Computed values

A neutral nickel-on-arsenic antisite defect in triclinic NiBiAsO5 (P-1) (32-atom cell) was studied in HSE06 (remark: doubtful), where its computed maximum bandgap in the neighbourhood of the Fermi energy equals 1.710 eV.